DFT results

rev-vdW-DF2 run on Zn(C2H5)2 adsorbed on Mo(110) precovered with 3.6 C2H5 per nm², 1.12 nm² cell (remark: this method missed its lab check on clean surfaces; the layer rearranges into a higher form than its reference, and a lower one may exist; an adsorbed state may be short-lived; it may split as it lands) finished: change in adsorption energy from the clean surface (positive if weaker) = 0.30 eV
RPBE//rev-vdW-DF2 run on HCOOH on the (101̄5) surface of ruthenium precovered with 5.9 C₂H₅ species per nm², 1.35 nm² cell (remark: the same calculation in rev-vdW-DF2 missed its lab check on clean surfaces; the layer rearranges into a higher form than its reference, and a lower one may exist; an adsorbed state may be short-lived; the layer has a lower arrangement that the search missed; the search may have missed a lower arrangement of the layer) finished: change in adsorption energy from the clean surface (positive if weaker) = 1.40 eV
optB88-vdW//rev-vdW-DF2 run on NH₃(ads) on Rh(111) at a preadsorbed hfac coverage of 1.3 nm⁻², 1.57 nm² cell, hfac: hexafluoroacetylacetonate (remark: the same calculation in rev-vdW-DF2 missed its lab check on clean surfaces; the clean surface's cell may differ in width) finished: change in adsorption energy from the clean surface (positive if weaker) = -0.55 eV